Computed values

With DFT-r2SCAN, we obtain for V3Ir2Pt (P4/mmm, no. 123) a d ln μ/d ln V of the magnetic moment μ of 8.94 and an incompressibility K of 260 GPa. With DFT-r2SCAN, we obtain for TiFe5Al4 (P4/mmm, no. 123) a d ln μ/d ln V of the magnetic moment μ of 2.62 and an incompressibility K of 137 GPa.